Computed values

Crystal  Space group  System  Functional  Remark  Result  lab value
ilmenite-type zinc metastannate  -  -  DFT-PBE  -  volume 11.9 Å^3/atom  -
MnBi2Se2Te2  -  Ge substituting for Bi in a sheet, 1 in 8  DFT-PBE  doubtful  work function 5.08 eV  -
tetragonal dinickel boride(101) surface  I4/mcm  4.9 Å thin film  PET-OMat-S (machine-learned potential)  -  surface energy γ 2.25 J/m^2  -
germanium telluride  -  (11-20) slab, thickness: approx. 10 Å  DFT (LDA)  -  E_vac − E_VBM 4.97 eV  -
C15 Pd2Sr  -  neutral Pd vacancy, 24-atom host supercell  DFT-PBEsol  -  average outward relaxation of the first-neighbor shell around the defect 0.013 Å; displacement d_max of the most displaced host atom 0.035 Å  -
monoclinic Al2Ga4NP5  C2  -  DFT-r2SCAN  -  lattice parameter a 5.303 Å; lattice constant b 15.72 Å; c-axis length 5.298 Å  -
trigonal AgCl2Cu(11-20) surface  P3m1  3.9 Å thin film  DFT-PBE  -  conduction band minimum below the vacuum level 3.73 eV  -
cubic In3Lu(111) surface  Pm-3m  5.2 Å thin film  MACE-MPA-0 (machine-learned potential)  -  surface energy γ 0.64 J/m^2  -
hexagonal ordered Ge1.5Si1.5N4  P-6  neutral Ge interstitial, relative to the pure elements, supercell of 28 atoms  MACE-MPA-0 (machine-learned potential)  -  energy of formation 3.91 eV  -
zircon-type hafnium silicate(110) surface  -  11.7 Å thin film  HSE06@PBE  -  calculated minimum vertical band gap 6.268 eV  -
rock-salt InN  Fm-3m  -  PET-MAD-S 1.6 (machine-learned potential)  -  bulk modulus B0 186 GPa  bulk modulus = 163 GPa (rock-salt, high-pressure phase, zero-pressure value, energy-dispersive XRD)
monoclinic MoReS4  Pm  freestanding sheet, 1-layer  rev-vdW-DF2  -  calculated VBM–CBM gap 0.00 eV  -
rock-salt SnP  Fm-3m  (001) surface, 5.6 Å film  SevenNet-0 (machine-learned potential)  -  surface energy γ 0.20 J/m^2  -
orthorhombic ordered Mg0.5Cd0.5AlGaO4  Imm2  -  DFT-PBEsol  doubtful  directional harmonic mean hole mass ⟨1/mh*⟩⁻¹ 1.099 m_0  -
rhombohedral ordered Hf0.2Ti0.8N  R-3m  -  WC  -  ΔHf -2.18 eV atom⁻¹  -
orthorhombic ordered Ge0.5Si0.5O2(100) surface  Pmn21  5.6 Å thin film  DFT-PBEsol  -  conduction band minimum below the vacuum level 5.28 eV  -